We ran r²SCAN ΔSCF on r²SCAN+rVV10 geometries on a Cl atom (in Cl2Hf; bonded to Hf; one of 2 alike) of the adsorbed product of the step O-H* + O-HfCl3* → (O)2HfCl2* + HCl (earlier: HfCl4 binds at O-H and loses Cl as HCl) on hydroxylated α-cristobalite SiO2(101) (single silanols, 4.9 OH/nm²) (surface coverage 0.61 nm⁻²) (remark: not checked against measurements; the product may have lower forms) and found that its Cl 2p3/2 binding energy shift relative to Cl bonded to Hf in gas-phase HfCl4 is -0.98 eV, its Cl 2p3/2 binding-energy shift excluding final-state relaxation, relative to Cl bound to Hf in gaseous HfCl4 is -0.44 eV and its final-state component ΔE_final of the Cl 2p3/2 shift from Cl bonded to Hf in HfCl4 gas is -0.54 eV.